Calculated properties

orthorhombic Ta₃Nb₂Fe in No. 65 | hybrid DFT (HSE06) | density of states within about 0.4 eV of the Fermi energy: 0.927 states/eV per atom | spin polarization near the Fermi level: 1.63 % | max. atomic spin moment ms: 2.844 μB
tetragonal FeIr₄Al₃ in No. 123, neutral Fe-site vacancy, 32-atom cell | DFT (r2SCAN) | density of states within about 0.4 eV of the Fermi energy: 0.175 states/eV per atom | spin polarization near the Fermi level: 12.47 % | net magnetic moment of the simulation cell (spin only): 12.99 μB | max. atomic spin moment ms: 3.470 μB
tetragonal TaRhCu₂ in No. 119, neutral Cu-site vacancy (site 1 of 2), 36-atom cell | HSE12s | density of states within about 0.4 eV of the Fermi energy: 0.348 states/eV per atom
CaLaPd5As2 in P4/mmm, neutral Pd vacancy (12-fold site), 36-atom cell | DFT-PBEsol | density of states within about 0.4 eV of the Fermi energy: 0.371 states/eV per atom